Formula; Symmetry; Case; Theory; Remark; net spin magnetization integrated over the cell [μ_B]; Largest atomic spin magnetic moment [μ_B]
InAl5PAs5; Cm; neutral missing arsenic atom (site 5 of 5), calculated in a cell of 36 atoms; AM05; doubtful: the moment doesn't fit the electron count, so bands are partly filled on this k-mesh; 0.850; 0.060
Ga5AlN6; R3; oxygen atom occupying a nitrogen lattice site (site 4 of 4), 16.7% O doping; DFT (r2SCAN); doubtful; 0.323; 0.028
BiScAl2O6; R3; neutral interstitial lithium, calculated in a cell of 40 atoms; DFT (r2SCAN); doubtful: the moment doesn't fit the electron count, so bands are partly filled on this k-mesh; 0.751; 0.066
Al2AsP; P3m1; neutral missing phosphorus atom, calculated in a cell of 36 atoms; DFT (PBEsol); doubtful; 0.248; 0.014